Simulation summary

Q: What does HSE give for DyAl<sub>3</sub>C<sub>3</sub> (#194) (remark: 4f levels left out)?
A: The calculated smallest direct band-gap energy E<sub>g</sub>,dir is 1.53 eV and the calculated SOC-corrected band gap is 0.47 eV.